Simulation summary

Crystal & Symmetry & System & Functional & Remark & Substitution energy [eV] \\
\hline
PtSnY & P31m & Ta substituting for Y, 1 in every 9 substituted & PET-MAD-S 1.6 (machine-learned potential) & - & 2.74 \\
purple plague (Al$_{2}$Au) & Fm$\bar{3}$m & Pb substituting for Au, 1 in every 16 substituted & r2SCAN+rVV10 & doubtful & 2.23 \\